Calculations on MgAl$_{10}$O$_{16}$ [R3m, No. 160] with r2SCAN meta-GGA yield an energy of formation of -3.27 eV/atom. Calculations on AuSbTe [P2$_{1}$3, No. 198] with r2SCAN+rVV10 yield an energy of formation of -0.05 eV/atom. Calculations on Cu$_{2}$InAlSeS$_{3}$ [P1, No. 1] with r2SCAN meta-GGA yield an energy of formation of -0.77 eV/atom. With r2SCAN meta-GGA, we obtain for Mg$_{5}$Al$_{16}$O$_{3}$ [I4mm, No. 107] an energy of formation of -0.67 eV/atom. Calculations on Hg3O2 [R32] with r2SCAN+D4 yield an energy of formation of -0.22 eV/atom. Calculations on La2YWO3N3 [P21] with r2SCAN meta-GGA yield an energy of formation of -2.43 eV/atom. Calculations on SrCaZnP$_{2}$ [Cmc2$_{1}$, No. 36] with r2SCAN meta-GGA yield an energy of formation of -1.11 eV/atom. Calculations on BaLaScZrO$_{6}$ [Pc, No. 7] with r2SCAN meta-GGA yield an energy of formation of -3.68 eV/atom. With r2SCAN+rVV10, we obtain for r-BN [R3m] an energy of formation of -1.41 eV/atom. As measured, BN (R3m) has a formation enthalpy of -247.6 kJ/mol (r-BN (rhombohedral), 298 K, derived from measured w-BN to r-BN transformation enthalpy, transformation enthalpy calorimetry). With r2SCAN meta-GGA, we obtain for KLiCrO$_{4}$ [Cc, No. 9] an energy of formation of -2.15 eV/atom. Calculations on ScTi$_{2}$N$_{3}$ [P$\bar{3}$m1, No. 164] with r2SCAN meta-GGA yield an energy of formation of -2.02 eV/atom. Calculations on BiCdI$_{2}$ [P$\bar{3}$m1, No. 164] with r2SCAN+rVV10 yield an energy of formation of -0.51 eV/atom. With r2SCAN meta-GGA, we obtain for MgAl$_{4}$SiP$_{6}$ [P2$_{1}$, No. 4] an energy of formation of -0.66 eV/atom. With r2SCAN meta-GGA, we obtain for ZnCo$_{2}$Te$_{4}$ [Fd$\bar{3}$m, No. 227] an energy of formation of -0.20 eV/atom. With r2SCAN meta-GGA, we obtain for LiCa$_{4}$Ga$_{6}$Al$_{6}$ [Im$\bar{3}$m, No. 229] an energy of formation of -0.29 eV/atom. Calculations on DyMgNi$_{4}$ [F$\bar{4}$3m, No. 216] with r2SCAN meta-GGA yield an energy of formation of -0.36 eV/atom.